Simulation summary

- C6H18N8O6S2 (space group P-1), -3.6% biaxial strain in the (001) plane: HSE06+D3 length of lattice vector a 6.748 Å, lattice parameter b 6.905 Å, lattice parameter c 7.938 Å, ρ 1.729 g/cm^3, average nearest-neighbor distance ⟨dNN⟩ 1.108 Å, shortest N nearest-neighbour distance 1.012 Å
- Cd2Ta5C3 (space group R-3m): DFT-r2SCAN ρ 13.17 g/cm^3, average nearest-neighbor distance ⟨dNN⟩ 2.344 Å, length of lattice vector a 3.146 Å, lattice parameter c 51.45 Å, mean Cd-site bond distance (CN = 12) 3.100 Å
- Zn6FePtBa2 (space group Fm-3m): SevenNet-l3i5 (machine-learned potential) V/N 22.9 Å³/atom
- Cr2Cu3Ge (space group P63/mmc): DFT-r2SCAN (remark: not the ground state) enthalpy of formation 0.07 eV/atom